DFT results

At the RPBE ΔSCF on r2SCAN+rVV10 geometries level, a surface Ni atom (bonded to 9 Ni, and to Mo of the adsorbate; 0.2 Å below the adsorbate-free surface's top heavy atom) beside the adsorbed product of the step MoCl5 → MoCl4* + Cl* on pristine Ni(111) (coverage 1.20 per nm²) (remark: its lab check passed, but had no case like this; its calibration, in a metal, may not carry over; the product may have lower forms; about the mean of a spin-split line) shows a Ni 2p3/2 BE (vs. EF, one-point calibration to experiment) of 852.44 eV. At the PBEsol ΔSCF on r2SCAN+rVV10 geometries level, a surface Ni atom (bonded to 4 Si, and to 2 C of the adsorbate; 0.1 Å above the adsorbate-free surface's top heavy atom) beside intact adsorbed CoCp2 on clean NiSi(010) (Pnma setting, b the shortest axis) (coverage 0.89 per nm²) (remark: its lab check passed, but had no case like this; the thin slab distorts; the surface is metastable, as it has a lower form; partly dissociated, with a bond stretched by over 18%; its calibration, in a metal, may not carry over; a bond of the surface opens) shows a Ni 2p3/2 BE (vs. EF, one-point calibration to experiment) of 852.94 eV.